| crystal | system | method | remark | initial-state Ga 1s binding-energy shift (relative to its element's mean in the defect-free film) [eV] | initial-state Ga 1s binding-energy shift (relative to the same atom without the defect) [eV] |
|---|---|---|---|---|---|
| a-In–Ga–Zn–O with cation ratio In:Ga:Zn = 1:4:1 | Ga atom (bonded to 4 O; 3.28 Å from the defect) at interstitial H (charge -1; as H on metal; nearest metals Ga at 1.6 Å, Zn at 1.8 Å, Ga at 2.8 Å, Ga at 2.9 Å and Ga at 3.0 Å) | r²SCAN | not checked against measurements; a learned potential made the glass; usually not the lowest form at this charge; without the cell's charged background, about 0.2 eV higher per unit of positive charge; with the core hole its sign may differ | -0.38 | -0.12 |